α-cristobalite SiO2(101) with 4.9 Si-CH3 per nm², recoil ejection of CH3 from the surface, single 4.817 eV recoil event, entire CH3 fragment knocked perpendicularly away from the surface, initially held by 1 C–Si bond with its C atom 0.70 Å lower than the highest atom, lateral cell area 1.63 nm², 0 K by r2SCAN molecular dynamics -> maximum atomic displacement in the slab as the CH3 clears the surface 0.44 Å
(100)-oriented Si0.5Ge0.5 (2×1 reconstruction, starting termination of one H per dimer atom, subsequent HF uptake of 1.6 nm⁻²), recoil ejection of SiF2 from the surface, kick along the outward normal to the group SiF2 as a whole, which has 1 Si-Si and 1 Si-Ge bonds to the surface and whose Si lies 1.45 Å below the highest atom, 1.22 nm² cell at 0 K, one trajectory after a recoil of 4.909 eV by r2SCAN molecular dynamics -> maximum atomic displacement in the slab as the SiF2 clears the surface 0.80 Å
Si(100)(2×1) with Cl–Si–Si–Cl dimers after replacement of Cl by F to a coverage of 6.8 × 10¹⁴ atoms/cm², recoil ejection of SiF from the surface, one run with SiF recoiling as a unit at an initial 8.553 eV along the outward normal, bound to the surface by 3 Si–Si bonds, its Si starting 1.51 Å below the uppermost atom, 1.18 nm² supercell at 0 K by r2SCAN molecular dynamics -> maximum atomic displacement in the slab as the SiF clears the surface 1.26 Å
initially bare monoclinic HfO2(-111), then modified (O replaced by 2 F: 0.8 per nm²), recoil ejection of HfF from the surface, kick along the outward normal to the group HfF as a whole with ligands that it shared with its neighbours, which has 5 Hf-O, 1 Hf-F and 1 F-Hf bonds to the surface and whose Hf lies 1.23 Å below the highest atom, 1.31 nm² cell at 0 K, one trajectory after a recoil of 19.28 eV by r2SCAN molecular dynamics (remark: may be off, as the trajectory didn't conserve energy well) -> maximum atomic displacement in the slab as the HfF2O clears the surface 1.28 Å